Calculated properties

## Si3N4 on the polar faces of Al0.25Ga0.75N, N vacancy (charge +3; 0.8 Å into the Al0.25Ga0.75N from the interface at the N face (000-1) of Al0.25Ga0.75N; nearest its centre are Ga at 2.3 Å, Ga at 2.3 Å and Ga at 2.4 Å) in a stack
PBEsol on HSE06 geometries results
remark: atoms' shifts narrowly missed their lab check; one small model of the interface
initial-state contribution to the defect-induced N 1s binding-energy shift ΔEB of an individual atom 3.3 Å from the defect center (algebraically higher of 2 distinct shifts at that distance): 1.31 eV